CsBaZnBr5 (C2/c) by r2SCAN+rVV10 -> ΔE_hull 98 meV atom⁻¹, cohesive energy per atom 3.30 eV/atom, crystallographic density D_x 3.77 g/cm3
BiP5 (P21/m) by r2SCAN -> bandgap calculated with spin–orbit coupling (SOC) 0.00 eV